Simulation summary

Calculations on Cu_{Ta} in ferroelectric LiTaO3 with r2SCAN (remark: this charge state isn't settled) yield a closest copper–oxygen distance, charge state +4 of 1.78 Å and a distance of the Cu atom from the lattice site, charge +4 of 0.59 Å.